Calculated properties

amorphous In-Ga oxide (In:Ga = 3:1), O atom (bonded to 4 In; 2.58 Å from the defect) at interstitial H (charge -1; as H on metal; nearest metals In at 1.8 Å, In at 2.2 Å, In at 2.5 Å, In at 3.0 Å and In at 3.1 Å); HSE06 on r2SCAN geometries (remark: such values missed their lab check; a learned potential made the glass; usually not the lowest form at this charge); NQCC C_Q for ¹⁷O: 3.16 MHz
dissociation of adsorbed CH₂C(C)CH₂ into CH₂C(C)CH* and H* on Si-terminated t-MoSi₂(112) (tetragonal); optB88-vdW//rev-vdW-DF2 (remark: the same calculation in rev-vdW-DF2 missed its lab check; the surface itself rearranges); activation energy (Ea) relative to the adsorbed reactant state: 1.30 eV
low-density amorphous structure of InGaZnO₄ at 5.24 grams per cubic centimetre, O atom (bonded to 2 Ga and 1 Zn at 1.84 to 1.92 Å), pristine structure from quench run 4; r²SCAN (remark: such values missed their lab check; a learned potential made the glass); NQCC C_Q for ¹⁷O: 5.31 MHz; quadrupolar asymmetry: 0.22
elementary step AlH(CH₃)₂* → AlH(CH₃)* + CH₃* on Al₃Sc(111) with mixed Al/Sc termination; harmonic transition-state theory on RPBE//rev-vdW-DF2; log10 k_fwd (s⁻¹) at 200 °C: 7.8; log10 k_fwd (s⁻¹) at 300 °C: 8.7; log10 k_fwd (s⁻¹) at 400 °C: 9.3; log₁₀(k_−1/s⁻¹), reverse step, per site with θ = 1 for each reacting adsorbate, T = 300 °C: 7.8; log10 of the reaction probability per gas-surface collision at 300 °C: -1.4
electron-induced cleavage of a free SiH(SiH₃)₂ molecule into neutral SiH₃SiH, the SiH₃⁺ fragment ion and 2 outgoing electrons; PBE0-D3(BJ)//ωB97X-D3(BJ) (remark: not checked against measurements); thermodynamic threshold energy at 0 K: 10.96 eV
RuCp2 adsorbed on bare Ir(111), molecular adsorption, coverage 0.98 nm⁻²; r2SCAN+rVV10 (remark: partly dissociated, with a bond stretched by over 18%; at best metastable, as a reacted form is lower in r2SCAN+rVV10); E_def(surface): 0.57 eV; adsorbate deformation energy: 8.14 eV; interaction energy of the strained adsorbate and surface in the distortion/interaction analysis: -10.33 eV; nonlocal vdW term of the adsorption energy: -1.23 eV
NH2 adsorbed on AlN(0001), with NH2 on three in four of the top Al atoms and NH3 on the rest, molecular adsorption, coverage 1.00 nm⁻²; rev-vdW-DF2//r2SCAN+rVV10 (remark: not checked against measurements; the slab has an unscreened polarization field); adsorption energy, negative when adsorption is favourable: -0.28 eV
SiH₃SiH₂ adsorbate on the Si termination of CoSi₂(111) with an existing SiCl adlayer (5.4 SiCl nm⁻²), surface cell area 1.12 nm²; optB88-vdW//rev-vdW-DF2 (remark: the same calculation in rev-vdW-DF2 missed its lab check on clean surfaces; a bond is so stretched that an adsorbate may be little more than its pieces); shift in adsorption energy vs. the clean surface (positive if weaker): 0.25 eV